First-principles data

With DFT-r2SCAN, we obtain for HfSnSi2O8 (space group C2/m, #12) a mean distance d_avg of the 6 nearest atoms from the Hf site of 2.046 Å.

Calculations on BaHfAs2O8 (space group C2/m) with DFT-r2SCAN yield a mean distance d_avg of the 6 nearest atoms from the Hf site of 2.068 Å.

With rVV10, we obtain for HfZrSe2Te2 (space group P2/m, #10) a mean distance d_avg of the 6 nearest atoms from the Hf site of 2.845 Å.

With DFT-r2SCAN, we obtain for Sr2HfSnO6 (space group C2/m) a mean distance d_avg of the 6 nearest atoms from the Hf site of 2.071 Å.

With r²SCAN+D3(BJ), we obtain for HfSnSSe3 (space group Cm) a mean distance d_avg of the 6 nearest atoms from the Hf site of 2.619 Å.

With r²SCAN+D3(BJ), we obtain for SnHfS3Se (space group Pm, #6) a mean distance d_avg of the 6 nearest atoms from the Hf site of 2.580 Å.

Calculations on Na2MgHfTe4 (space group P2/m) with DFT-r2SCAN yield a mean distance d_avg of the 6 nearest atoms from the Hf site of 2.916 Å.

With r²SCAN+rVV10, we obtain for PtHfS3Se (space group Cm, #8) a mean distance d_avg of the 6 nearest atoms from the Hf site of 2.575 Å.

Calculations on TiHfCN (space group P2/m, #10) with DFT-PBEsol yield a mean distance d_avg of the 6 nearest atoms from the Hf site of 2.240 Å.

With DFT-r2SCAN, we obtain for HfS2 (hafnium(IV) sulfide) (space group C2/m, #12) a mean distance d_avg of the 6 nearest atoms from the Hf site of 2.540 Å.